| formula | space group | system | method | remark | result | observed |
|---|---|---|---|---|---|---|
| InAlO3 | R32 | neutral Al-on-In antisite, 40-atom cell | GGA-PBE | - | mean outward relaxation of the nearest neighbours around the defect -0.179 angstrom; maximum host-atom displacement Δr_max 0.259 angstrom | - |
| AlN(001) surface | Fm-3m, No. 225 | film thickness 4.0 Å | rVV10 | - | surface energy σ 1.50 J/m2 | - |
| diamond (C) | - | (111) slab, H-terminated 22.7 Å slab | PBE0@PBE | - | computed band gap Eg 3.83 eV | bulk C (diamond, Fd-3m): band gap 5.4 eV (0 K) |
| θ-Al2Cu | I4/mcm | neutral Cu vacancy, 24-atom cell, Al-rich | rSCAN | doubtful: it includes the strain energy of another functional's geometry | formation energy E_f 0.64 eV | - |
| A-type Lu2O3 | P-3m1 | Sc substituting for Lu, under -1.5% of biaxial strain in the (0001) plane, 1 in 12 | GGA-PBEsol | - | computed widest band gap in the vicinity of the Fermi level 3.832 eV; computed energy gap between occupied and unoccupied states 3.832 eV | undoped Lu2O3 (cubic, Ia-3): band gap 5.8 eV |
| TiCoNi2Si2 | Pmc2_1, No. 26 | - | PET-OMat-S (machine-learned potential) | without LO-TO splitting | highest Γ-point phonon frequency 454 1/cm | - |
| Cs2PtBr6 | - | thin (110)-oriented layer, thickness of about 8 Å, with substitution of the outermost Br by H | GGA-PBEsol | - | VBM depth below vacuum 5.55 eV | - |
| NbSn2S4Se2 | P3m1, No. 156 | neutral native Sn interstitial, 36 atoms/cell | r²SCAN | - | N(E) within ~0.4 eV of EF 0.355 states/eV per atom | - |